With DFT (r2SCAN), we obtain for ZnBeGe2N4 in Pc a heat of formation of -0.53 eV per atom.
With hybrid DFT (HSE06), we obtain for orthorhombic Mn3MoN4 in Pmn21, #31 a heat of formation of -0.50 eV per atom.
With r²SCAN+rVV10, we obtain for tetragonal NaLiHgSiS4 in I-4, #82 a heat of formation of -0.97 eV per atom.
Calculations on cubic LuCo in Pm-3m, #221 with DFT (r2SCAN) yield a heat of formation of -0.21 eV per atom.
With r²SCAN+rVV10, we obtain for tetragonal SrLaBiTe in P4/mmm, #123 a heat of formation of -1.63 eV per atom.
With SCAN, we obtain for orthorhombic CuHgBe2AlTe5 in C222, #21 a heat of formation of -0.33 eV per atom.
With DFT (PBEsol), we obtain for WAl4Si2 in Cmcm a heat of formation of 0.00 eV per atom.
Calculations on tetragonal Rb2Au in P42/mnm, #136 with DFT (r2SCAN) yield a heat of formation of -0.16 eV per atom.
With r²SCAN+U, we obtain for CoVO4 in Cmcm a heat of formation of -1.81 eV per atom.
With DFT (r2SCAN), we obtain for InTa8B2Te8 in Cm a heat of formation of -0.51 eV per atom.
Calculations on Ti2ReNi2Ga in P-3m1 with DFT (r2SCAN) yield a heat of formation of -0.49 eV per atom.
Calculations on KYSiS4 in P21 with r²SCAN+rVV10 yield a heat of formation of -1.66 eV per atom.
With DFT (r2SCAN), we obtain for hexagonal WIr6 in P63/m, #176 a heat of formation of -0.15 eV per atom.
With r²SCAN+rVV10, we obtain for cubic CoTe3 in Im-3, #204 a heat of formation of -0.01 eV per atom.
With DFT (r2SCAN), we obtain for trigonal CsScW2O8 in P-3m1, #164 a heat of formation of -2.71 eV per atom.
With r²SCAN+D4, we obtain for trigonal Al2GeSe4 in P-3m1, #164 a heat of formation of -0.70 eV per atom.
Calculations on orthorhombic Cs3BiS4 in Pnma, #62 with DFT (r2SCAN) yield a heat of formation of -0.96 eV per atom.
With hybrid DFT (HSE06), we obtain for monoclinic H4TeO5 in C2/c, #15 a heat of formation of -0.94 eV per atom.
With DFT (r2SCAN), we obtain for orthorhombic KCuHfSe3 in Pnma, #62 a heat of formation of -1.30 eV per atom.
Calculations on orthorhombic Zr3SnO7 in Pmmn, #59 with DFT (r2SCAN) yield a heat of formation of -3.26 eV per atom.
With hybrid DFT (HSE06), we obtain for CaO2 in C2/c a heat of formation of -1.99 eV per atom. Measurements on CaO2 (I4/mmm) find a formation enthalpy of -654.82 kJ/mol (298 K).
Calculations on monoclinic Zr19Te20 in Pm, #6 with DFT (r2SCAN) yield a heat of formation of -1.03 eV per atom.
Calculations on tetragonal CsRb5Mg5Br2Cl14 in I4mm, #107 (no spin) with r²SCAN+rVV10 yield a heat of formation of -2.24 eV per atom.
Calculations on monoclinic Pt8AlSnGe6 in Pm, #6 with OFR2 yield a heat of formation of -0.54 eV per atom.